Calculated properties

gallium mononitride, substitutional Sb impurity at the Ga site (SbGa), charge +1, spin 1/2, about C3v symmetry, nucleus: Ga with 4 N at 1.92 to 1.97 Å, 3.88 Å from the atom with the most spin, mean of 6 alike by HSE (remark: the isotropic part lacks core polarization) => ⁶⁹Ga isotropic hyperfine coupling -7.54 MHz, anisotropic part (A∥ − a_iso)/2 of the ⁶⁹Ga hyperfine interaction 0.44 MHz